the reaction CH3N* → CH2N* + H* on Al-terminated Ni2Al3(10-11) by rev-vdW-DF2 (remark: not checked against measurements) → ΔrE for separately adsorbed species 0.03 eV
β-Ga2O3 (C2/m), Ca on Ga's site next to Ti on Ga's site, in its lowest form at each charge by HSE06 (remark: not checked against measurements) → Ω_rel at q = 0 13.3 Å³, biaxial strain coefficient of the formation energy, (001) plane, tensile strain positive, charge state q = 0 -243 meV/%, ∂E_form/∂ε for [100] uniaxial loading with free lateral relaxation, tensile strain positive, charge 0 -54 meV/%